When the initial uptake of Mo(CO)6 after the inhibitor CF3COOH (100 Pa; a full layer wherever it stays) on bare Mo(110) vs. a-SiO2 (4.1 OH/nm²) (precursor at 10 Pa) is calculated with transition-state theory on rev-vdW-DF2//r²SCAN+rVV10 (no better than guessing on published processes) (remark: this method missed its lab check on sticking probabilities; first steps on ideal surfaces, not a film's selectivity; one patch of a glass that a learned potential made; the limits are for a further step that takes 1 s or no time; the slab has a lower form; this approach missed its lab check on selectivity; uptake on Mo(110) is rough), the minimum log10 ratio of the uptake rate on Mo(110) to that on SiO2 at 150 °C is -9.9, the minimum log10 ratio of the uptake rate on Mo(110) to that on SiO2 at 250 °C is -10.8, the minimum log10 ratio of the uptake rate on Mo(110) to that on SiO2 at 350 °C is -11.5, the maximum log10 ratio of uptake rates, Mo(110) over SiO2, at 150 °C (upper bound) is -6.0, the maximum log10 ratio of uptake rates, Mo(110) over SiO2, at 250 °C (upper bound) is -5.5 and the maximum log10 ratio of uptake rates, Mo(110) over SiO2, at 350 °C (upper bound) is -5.1.